{"compound": "tetragonal Hf2ZrGeO8", "space_group": "I-42m, #121", "method": "r2SCAN, harmonic", "r2SCAN-calculated lowest optical vibrational frequency at Γ (minus sign for imaginary modes) [1/cm]": 88, "frequency of the top phonon branch at Γ at the r2SCAN level, ignoring LO-TO splitting [1/cm]": 768, "lowest r2SCAN vibrational frequency among modes that double the unit cell (negative for an imaginary mode) [1/cm]": 21, "largest-magnitude imaginary frequency in the r2SCAN phonon spectrum (shown as negative, 0 if none) [1/cm]": 0, "maximum phonon frequency (r2SCAN) [1/cm]": 800, "r²SCAN mean phonon frequency [1/cm]": 388}
{"compound": "BeHgGe2As4", "space_group": "I-4", "method": "r2SCAN, harmonic", "r2SCAN-calculated lowest optical vibrational frequency at Γ (minus sign for imaginary modes) [1/cm]": 55, "frequency of the top phonon branch at Γ at the r2SCAN level, ignoring LO-TO splitting [1/cm]": 470, "lowest r2SCAN vibrational frequency among modes that double the unit cell (negative for an imaginary mode) [1/cm]": 39, "largest-magnitude imaginary frequency in the r2SCAN phonon spectrum (shown as negative, 0 if none) [1/cm]": 0, "maximum phonon frequency (r2SCAN) [1/cm]": 474, "r²SCAN mean phonon frequency [1/cm]": 199}
{"compound": "monoclinic Ba2Ru3O8", "space_group": "C2/m, #12", "method": "harmonic phonons (r2SCAN, with PBEsol+U's Born charges)", "r2SCAN-calculated lowest optical vibrational frequency at Γ (minus sign for imaginary modes) [1/cm]": 100, "frequency of the top phonon branch at Γ at the r2SCAN level, ignoring LO-TO splitting [1/cm]": 618, "lowest r2SCAN vibrational frequency among modes that double the unit cell (negative for an imaginary mode) [1/cm]": 45, "largest-magnitude imaginary frequency in the r2SCAN phonon spectrum (shown as negative, 0 if none) [1/cm]": 0, "maximum phonon frequency (r2SCAN) [1/cm]": 637, "r²SCAN mean phonon frequency [1/cm]": 328}
{"compound": "Y3RuO7", "space_group": "C2221", "method": "harmonic phonons (r2SCAN, with PBEsol+U's Born charges)", "r2SCAN-calculated lowest optical vibrational frequency at Γ (minus sign for imaginary modes) [1/cm]": 71, "frequency of the top phonon branch at Γ at the r2SCAN level, ignoring LO-TO splitting [1/cm]": 778, "lowest r2SCAN vibrational frequency among modes that double the unit cell (negative for an imaginary mode) [1/cm]": 31, "largest-magnitude imaginary frequency in the r2SCAN phonon spectrum (shown as negative, 0 if none) [1/cm]": 0, "maximum phonon frequency (r2SCAN) [1/cm]": 778, "r²SCAN mean phonon frequency [1/cm]": 338}
{"compound": "Y3SiTe2", "space_group": "Immm", "method": "r2SCAN+rVV10, harmonic", "r2SCAN-calculated lowest optical vibrational frequency at Γ (minus sign for imaginary modes) [1/cm]": 70, "frequency of the top phonon branch at Γ at the r2SCAN level, ignoring LO-TO splitting [1/cm]": 305, "lowest r2SCAN vibrational frequency among modes that double the unit cell (negative for an imaginary mode) [1/cm]": 50, "largest-magnitude imaginary frequency in the r2SCAN phonon spectrum (shown as negative, 0 if none) [1/cm]": 0, "maximum phonon frequency (r2SCAN) [1/cm]": 322, "r²SCAN mean phonon frequency [1/cm]": 148}
{"compound": "orthorhombic PrRh5P2", "space_group": "Immm, #71", "method": "r2SCAN, harmonic", "r2SCAN-calculated lowest optical vibrational frequency at Γ (minus sign for imaginary modes) [1/cm]": 60, "frequency of the top phonon branch at Γ at the r2SCAN level, ignoring LO-TO splitting [1/cm]": 423, "lowest r2SCAN vibrational frequency among modes that double the unit cell (negative for an imaginary mode) [1/cm]": -28, "largest-magnitude imaginary frequency in the r2SCAN phonon spectrum (shown as negative, 0 if none) [1/cm]": -28, "maximum phonon frequency (r2SCAN) [1/cm]": 423}
{"compound": "orthorhombic TaMoTe4", "space_group": "Pmn21, #31", "method": "r2SCAN+rVV10, harmonic", "r2SCAN-calculated lowest optical vibrational frequency at Γ (minus sign for imaginary modes) [1/cm]": 11, "frequency of the top phonon branch at Γ at the r2SCAN level, ignoring LO-TO splitting [1/cm]": 257, "lowest r2SCAN vibrational frequency among modes that double the unit cell (negative for an imaginary mode) [1/cm]": 7, "largest-magnitude imaginary frequency in the r2SCAN phonon spectrum (shown as negative, 0 if none) [1/cm]": 0, "maximum phonon frequency (r2SCAN) [1/cm]": 257, "r²SCAN mean phonon frequency [1/cm]": 137}
{"compound": "orthorhombic CaAg10Al2", "space_group": "Immm, #71", "method": "r2SCAN, harmonic", "r2SCAN-calculated lowest optical vibrational frequency at Γ (minus sign for imaginary modes) [1/cm]": 21, "frequency of the top phonon branch at Γ at the r2SCAN level, ignoring LO-TO splitting [1/cm]": 297, "lowest r2SCAN vibrational frequency among modes that double the unit cell (negative for an imaginary mode) [1/cm]": -11, "largest-magnitude imaginary frequency in the r2SCAN phonon spectrum (shown as negative, 0 if none) [1/cm]": -11, "maximum phonon frequency (r2SCAN) [1/cm]": 297}